Calculations on Fe on Ga's site next to interstitial Be in wurtzite GaN [P63mc] (charge 0, Cs symmetry, local vibrational mode: the 3rd highest of 4 found about its light atoms, in a phonon gap) with DFT (r2SCAN) yield a squared amplitude of the normalised mass-weighted eigenvector on one N atom at a distance of 1.62 Å from the defect Be of 0.23, a squared amplitude of the normalised mass-weighted eigenvector on one N atom at a distance of 1.60 Å from the defect Be of 0.23, a KE(defect Be)/KE(mode) of 0.20, a mode KE fraction on one Ga (2.61 Å from defect Be) of 0.04 and a tilt of the defect Be atom's oscillation direction away from the c-axis of 37 degrees.